We ran DFT-PBE on NbZrHfN3 [I4mm] (biaxial ε_∥ = -0.8%, (001) plane) and found that its volume is 11.4 Å³ per atom. When ordered Na0.5Li0.5Se [P-6m2] is calculated with PET-OMAD-S+D3(BJ) (machine-learned potential), the volume is 20.5 Å³ per atom. When NiCo3RuSi10 [Cm] (8 GPa) is calculated with MACE-MPA-0 (machine-learned potential), the volume is 12.9 Å³ per atom. We ran DFT (LDA) on Ga7Pt3 [Im-3m] and found that its volume is 16.5 Å³ per atom.